DFT results

formula  space group  system  functional  result  observed
titanium oxide TiO2  Fd-3m  under uniaxial strain of -1.6% in the [001] direction  HSE  computed smallest direct gap 4.739 eV  unstrained TiO2 (anatase, I41/amd): smallest direct gap = 3.5 eV
AlB3N4  Pm  under uniaxial strain of +2% in the [100] direction  GLLB-SC  hole mass (harmonic mean over directions) 1.054 m_e  -